DFT results

Compound, Case, Theory, Remark, net Nb GPC at 300 °C [atoms/nm²], net Si GPC at 300 °C [atoms/nm²]
"thermal ALD, film: NbSi2, starting surface: NbSi2(10-12), Si-terminated, pulse sequence: NbF5, SiH3CH3", "doses: 10 Pa for 2 s then 100 Pa for 10 s, with 5 s purges", a mean-field microkinetic model on RPBE//rev-vdW-DF2 (worse than guessing on published processes), "this model missed its lab check; saturation is unsure, as dense layers rebuild the surface; no growth of NbSi2, with solid C favoured; that may be false, as this functional puts deposition too far uphill; not yet steady", 0.00, 0.00